First-principles data

formula & case & functional & remark & Arrhenius activation energy for molecular desorption (250 °C) [eV] & log10 k$_{des}$ (k$_{des}$ in s⁻¹) for desorption of the intact molecule at 150 °C & log10 k$_{des}$ (k$_{des}$ in s⁻¹) for desorption of the intact molecule at 250 °C & log10 k$_{des}$ (k$_{des}$ in s⁻¹) for desorption of the intact molecule at 350 °C \\
\hline
methylated a-SiO$_{2}$ (SiOCH model) with 2.8 Si-CH$_{3}$ and 1.4 OH per nm² & bis(cyclopentadienyl)cobalt adsorbed on a full inhibitor layer of acetic acid (bound by AcOH + OH* → C2H3O2* + H2O; 0.7 per nm²), 1.45 nm² cell & transition-state theory on HSE06-D3(BJ)//r²SCAN+rVV10 & not checked against measurements; one patch of a glass that a learned potential made; the slab may have a lower form; with estimated vibrations & 0.51 & 10.0 & 11.2 & 12.0 \\